Calculated properties

Task: estimate the DFT (PBE) result for Ti2CdPb (#139).
Answer: density of states within about 0.4 eV of the Fermi level 0.926 states/eV per atom

Q: What does MACE-MPA-0 (machine-learned potential) give for Sn2CSi9 (P3)?
A: The elastic Debye temperature is 363.7 K.

Q: What does DFT (PBE) give for the (001) surface of MoCr2Ge6 (#21) (film thickness 6.7 Å) (remark: doubtful)?
A: The work function is 4.47 eV.

Q: What does PET-OMat-S (machine-learned potential) give for Ca2Si2P3Br3 (#8)?
A: The volume is 26.4 Å³/atom.